Simulation summary

HfZrO$_{4}$ [#7], F$_\text{O}$–V$_\text{O}$ complex, polar orthorhombic phase, Hf and Zr in alternate (001) planes, charge 0, spin 1/2, on the O site with 2 Hf and 1 Zr at a mean 2.11 Å and the O site with 2 Hf and 2 Zr at a mean 2.19 Å, about C1 symmetry, nucleus: Zr with 6 O at 2.05 to 2.27 Å, 3.53 Å from the atom with the most spin by DD-PBE0 on HSE06 geometries (remark: hardly checked against measurements for such a metal; much of the isotropic part may be the PAW potential's error; the isotropic part is numerically unsure by about 3 MHz; the orbital term is left out, and may be large; the isotropic part lacks core polarization) -> isotropic ⁹¹Zr hyperfine coupling a -17.2 MHz